First-principles data

compound, symmetry, theory, remark, result
LaGaN2, Pbca, G0W0 with the Wannier-Mott model (from r2SCAN), -, lowest direct excitonic transition energy from G₀W₀ and the Bethe–Salpeter equation 3.09 eV
cubic Au3BrRb4, "Im-3m, no. 229", G0W0 with the Wannier-Mott model (from r2SCAN), -, lowest direct excitonic transition energy from G₀W₀ and the Bethe–Salpeter equation 2.84 eV
monoclinic As4S5, "P21/m, no. 11", G0W0 with the Bethe-Salpeter equation (from r2SCAN), -, lowest direct excitonic transition energy from G₀W₀ and the Bethe–Salpeter equation 2.83 eV; theoretical electron–hole binding energy counted in the optical gap E_opt 0.27 eV
trigonal CaMg2P2, "P-3m1, no. 164", G0W0 with the Bethe-Salpeter equation (from r2SCAN), -, lowest direct excitonic transition energy from G₀W₀ and the Bethe–Salpeter equation 3.38 eV; theoretical electron–hole binding energy counted in the optical gap E_opt 0.23 eV
Ruddlesden-Popper Ba2SnO4, I4/mmm, G0W0 with the Bethe-Salpeter equation (from r2SCAN), -, lowest direct excitonic transition energy from G₀W₀ and the Bethe–Salpeter equation 4.89 eV; theoretical electron–hole binding energy counted in the optical gap E_opt 0.38 eV
CsLiGa2S2Cl4, P1, G0W0 with the Bethe-Salpeter equation (from r2SCAN), -, lowest direct excitonic transition energy from G₀W₀ and the Bethe–Salpeter equation 4.85 eV; theoretical electron–hole binding energy counted in the optical gap E_opt 1.17 eV
SbAsO4, P21/m, G0W0 with the Bethe-Salpeter equation (from r2SCAN), -, lowest direct excitonic transition energy from G₀W₀ and the Bethe–Salpeter equation 5.19 eV; theoretical electron–hole binding energy counted in the optical gap E_opt 0.69 eV
Zn2AsN3, Cmc21, G0W0 with the Wannier-Mott model (from r2SCAN), with the binding by the Wannier-Mott model, lowest direct excitonic transition energy from G₀W₀ and the Bethe–Salpeter equation 3.21 eV